First-principles data

When a neutral vacancy on the P sublattice (site 1 of 5) in In3Ga5P5As3 [Pmm2] (cell size N_atoms = 32) is calculated with LDA (remark: doubtful), the total spin magnetic moment of the cell is 0.273 μB and the maximum local spin moment is 0.043 μB. We ran r²SCAN on a neutral K interstitial in Cs2KInBr4 [P2/m] (32-atom cell) and found that its total spin magnetic moment of the cell is 1 μB and its maximum local spin moment is 0.128 μB. We ran SCAN on Pt substituting for V in Mg3V2O8 [Cmce] (1 in 4) and found that its total spin magnetic moment of the cell is 1 μB and its maximum local spin moment is 0.423 μB. When a neutral As vacancy (site 4 of 5) in Al8PAs5Sb2 [Cm] (32-atom cell) is calculated with TPSSh (remark: doubtful), the total spin magnetic moment of the cell is 0.500 μB and the maximum local spin moment is 0.055 μB. We ran v2-sregTM on a neutral vacancy on the Hf sublattice in HfZr2CrN4 [I-4m2] (cell size N_atoms = 32) (remark: doubtful) and found that its total spin magnetic moment of the cell is 11.1 μB. When a neutral vacancy on the N sublattice in InGa4NAs4 [R3m] (cell size N_atoms = 40) is calculated with GGA-PBEsol (remark: doubtful), the total spin magnetic moment of the cell is 0.222 μB and the maximum local spin moment is 0.007 μB. When substitutional Ge on the O site (site 2 of 5) in β-MgMoO4 (1 out of 32) is calculated with r2SCAN+rVV10, the total spin magnetic moment of the cell is 2 μB. We ran MS1 on C substituting for N (3-fold site) in Hf3N2O3 [Cmc21] (1 in 8) and found that its total spin magnetic moment of the cell is 1 μB and its maximum local spin moment is 0.297 μB.